compound	system	method	remark	ΔBE(P 2p) vs. defect-free bulk [eV]
InP	P_{In}-Hᵢ pair, charge +1, atom: P with 1 H at 1.43 Å, 3 In at 2.56 Å and 1 P at 3.25 Å, 1.4 Å from the defect	HSE06 ΔSCF on r²SCAN geometries	such values missed their lab check, which had only other elements; one k-point can split like atoms by about 0.3 eV	0.46